| formula | symmetry | case | theory | remark | calculated band gap [eV] | expt. |
|---|---|---|---|---|---|---|
| trigonal lithium hexafluorostannate (Li₂SnF₆) | #162 | on the lattice of Li2PbF6 | HSE | - | 7.46 | - |
| Y3Pd2Ga7 | R-3m | - | r²SCAN | - | 0.00 | - |
| rhombohedral sodium trichloride (NaCl₃) | #166 | - | DSH | - | 5.37 | - |
| orthorhombic LaPd | #63 | - | HISS | - | 0.00 | - |
| CuCPS | Cm | - | HSE | - | 0.44 | - |
| tetragonal InGaAs₂ | #115 | on the lattice of InGaSb2 | HSE03 | - | 0.00 | Ga0.5In0.5As (alloy): band gap 0.8 eV (polycrystal, 100 K, direct, n = 5e16 to 2.5e18 cm-3, photoconductivity) |
| monoclinic Zr₂Ti₂B₃ | #12 | - | r²SCAN | - | 0.00 | - |
| InB3N4 | Imm2 | - | r²SCAN | - | 0.25 | - |
| rhombohedral CsLaS₂ | #166 | - | HSE06@PBE | - | 3.36 | - |
| hexagonal UPd₂Ga₃ | #191 | - | HSE | not the ground state | 0.00 | - |
| tetragonal FrLiHgSe₂ | #119 | - | WC | - | 0.69 | - |
| orthorhombic MoSn₂ | #70 | - | HSEsol | - | 0.00 | - |
| InSnBi | Pnma | +0.5% biaxial strain in the (010) plane | r²SCAN | - | 0.00 | - |
| tetragonal CaPd₂SiP | #107 | +1% uniaxial strain along [100] | HSE | - | 0.00 | - |
| orthorhombic KLaTi₂O₆ | #38 | on the lattice of KLaZr2O6 | HSE | - | 3.80 | - |
| tetragonal Tl₂NaSbO₄ | #82 | - | B1WC | - | 3.05 | - |
| tetragonal Rh₂CoGe | #139 | - | AM05 | - | 0.00 | - |
| triclinic ReTe₂Cl₁₂ | #2 | +2.4% uniaxial strain along [001] | evGW0@r2SCAN | - | 2.90 | - |
| rhombohedral TaNbCN | #166 | +3.6% uniaxial strain along [0001] | GGA-PBEsol | - | 0.00 | - |
| tetragonal ScPt₂Ni | #139 | - | LDA | - | 0.00 | - |
| tetragonal Pb₂Cd₂SnS₅ | #107 | - | HSE | - | 0.65 | - |
| K2TlBr3 | Immm | - | LDA | - | 3.40 | - |
| monoclinic MnAsS₄ | #12 | spins parallel | r2SCAN+rVV10 | - | 0.00 | - |
| Nb4O5 | P42/nmc | -1.2% biaxial strain in the (100) plane | r²SCAN | - | 0.00 | - |